DFT results

R3m-phase InGaZnO4 doped on the Zn site at Ta/(Ta + Zn) = 25 at.% (3.1×10²¹ Ta atoms/cm³), layered Ga/Zn ordering, periodically repeated neutral impurities of C_s symmetry, r2SCAN lattice of the pure host crystal, spin-orbit coupling not included by LAK on r2SCAN geometries (remark: the same calculation in HSE06 missed its lab check; another form is close in energy, and other methods may prefer it) => optical band gap widening of the undoped host with the same number of electrons in the rigid-band model 2.670 eV, optical mass for the same number of electrons added to the frozen bands of the undoped host 0.780 m₀, unscreened Drude plasma frequency of the pure host with equivalent rigid-band electron doping 3.29 eV